We ran r2SCAN on GaGdGe2O7 (No. 14) and found that its electron mass (along b) is 0.35 m_e, its electron mass (at 4° from c) is 0.37 m_e and its electron mass (at 4° from the normal to the bc plane) is 0.40 m_e.

We ran r2SCAN+rVV10 on La5RhTe4 (I4/mmm) and found that its mean Bader basin volume (La) is 24.5 Å³, its mean Bader basin volume (Rh) is 35.1 Å³ and its mean Bader basin volume (Te) is 41.9 Å³.

When NaMnIn2Cl5 (Cmc21) is calculated with r2SCAN+U+rVV10, the electron effective mass is 0.69 electron masses.

When BiCuP2Se6 (No. 148) is calculated with r2SCAN+rVV10, the distance to the next valence band is 0.00 eV.

When Co6HfZn6 (No. 71) is calculated with r2SCAN, the theoretical band gap is 0.00 eV.

When RhSrZn (No. 129) is calculated with r2SCAN, the elastic constant (C11) is 108 GPa, the elastic constant (C12) is 28.7 GPa, the elastic constant (C13) is 18.7 GPa, the elastic constant (C33) is 38.5 GPa, the elastic constant (C44) is 16.0 GPa and the elastic constant (C66) is 33.6 GPa.

We ran r2SCAN+U+rVV10 on Cl6KLiV (No. 5) and found that its mean Bader basin volume (K) is 21.6 Å³, its mean Bader basin volume (Li) is 3.5 Å³, its mean Bader basin volume (V) is 8.3 Å³ and its mean Bader basin volume (Cl) is 31.7 Å³.

When GaInMgSe4 (No. 82) is calculated with r2SCAN+rVV10, the hole mass (in the ab plane) is 1.7 m_e and the hole mass (along c) is 1.5 m_e.

We ran r2SCAN on HfNiSi2Zr (No. 12) and found that its shear modulus is 85.3 GPa, its Young's modulus is 219 GPa, its Poisson ratio is 0.28, its density is 8.12 g/cm³, its hydrostatic bulk modulus is 169 GPa and its universal anisotropy index is 0.51.

When Sr3PdPt6B2 (R-3m) is calculated with r2SCAN (remark: metallic, and in good metals electrons carry most of the heat), the bulk over shear modulus is 2.18, the longitudinal sound speed is 4.14 km/s, the transverse sound speed is 2.21 km/s, the mean sound speed is 2.47 km/s, the Debye temperature is 283 K and the minimum lattice thermal conductivity is 0.71 W/(m K).

We ran r2SCAN on MnRh2Zr (No. 225) and found that its volume is 15.9 Å³ per atom.

When Cl5MoORb2 (No. 107) is calculated with r2SCAN+U+rVV10, the distance to the next valence band of its spin is 0.00 eV.